Q: What does r2SCAN give for PaN₂ (Fm-3m)?
A: The max. atomic moment is 0.34 Bohr magnetons, the magnetization is 0.21 T, the spin polarization ratio at the Fermi energy (absolute value) is 2 % and the energetic preference for ferromagnetism over the lowest-lying alternative ordering is 4 meV per magnetic atom.

Task: estimate the r2SCAN result for WRe₂Fe₈Be₄Si (P4/mmm).
Answer: V/N 11 A^3/atom

Q: What does r2SCAN give for Cu₄MoO₅ (I4)?
A: The crystal density is 5.48 g/cm3, the energy relative to competing phases is 41 meV per atom and the cohesive energy of the solid is 4.64 eV per atom.

Task: estimate the r2SCAN result for ZrTa5C2 (P21/m).
Answer: formation energy per atom -0.4 eV per atom

Task: estimate the rev-vdW-DF2 result for Cs2TiS3 (Cmcm).
Answer: magnetic moment 0.0 Bohr magnetons per atom

Task: estimate the the RPA on the bulk modulus (on r2SCAN's orbitals) result for HfZn₃ (Imma).
Answer: RPA bulk modulus 112 GPa

Task: estimate the HSE06 result for CmSI (P21/c).
Answer: theoretical E_g 3.1 eV

Task: estimate the r2SCAN+rVV10 result for Cu₁₃Sb₁₀ (P-3) (NM calculation).
Answer: formation energy per atom 0.1 eV per atom

Task: estimate the r2SCAN result for ScRu₃Ge (P2₁/m).
Answer: crystal density 8.97 g/cm3, energy relative to competing phases 192 meV per atom, cohesive energy of the solid 5.68 eV per atom and DOS at the Fermi level 0.82 per eV per atom

Q: What does r2SCAN+rVV10 give for Cu₂AgP₂ (R-3m)?
A: The formation energy per atom is 0.1 eV per atom.

Q: What does r2SCAN+U give for GaO (Pnnm) (NM calculation)?
A: The crystal density is 4.81 g/cm3.

Task: estimate the r2SCAN+rVV10 result for LaCdAsO (P4/nmm).
Answer: V/N 20 A^3/atom

Task: estimate the r2SCAN result for the Hf₂TiN (001) surface (Immm).
Answer: E_surf 2.3 J/m2

Q: What does PBEsol give for AcFe₂Ge₂ (I4/mmm)?
A: The formation energy per atom is -0.4 eV per atom.

Q: What does r2SCAN give for NbNi (Pnma) (no spin)?
A: The V/N is 14 A^3/atom.

Task: estimate the r2SCAN+DMFT at 600 K with U = 3.4 eV result for K₃BaNb₄O₁₂ (Im-3m) (u: 3.4, double counting: following, bands: r2scan, kelvin: 600).
Answer: proportion of states on the magnetic ions at the poorer edge of the DMFT band gap, defined as 0 if the gap is absent or set by a broad band 0.00 %

Q: What does HSE06 with spin-orbit coupling give for La₃SbTe₃ (R3c)?
A: The theoretical E_g is 0.8 eV.

Task: estimate the r2SCAN result for Ca₂TiVN₄ (P2₁/m).
Answer: bulk elastic modulus 136 GPa

Q: What does r2SCAN+rVV10 give for BaGeO₂(SO₄) (P-1)?
A: The formation energy per atom is -2.2 eV per atom.

Q: What does r2SCAN give for Y₃N (P6₃22)?
A: The formation energy per atom is -0.9 eV per atom.

Q: What does r2SCAN give for corundum-type Co₂O₃?
A: The magnetic moment is 0.0 Bohr magnetons per atom.

Task: estimate the r2SCAN+U result for Ba₈Mn₃Os₄WO₂₄ (R-3m).
Answer: formation energy per atom -2.4 eV per atom

Q: What does r2SCAN give for LaPtNbO₆ (P-1)?
A: The magnetic moment is 0.0 Bohr magnetons per atom.

Q: What does HSE06 give for SeBr2 (P42/mnm)?
A: The theoretical E_g is 1.9 eV.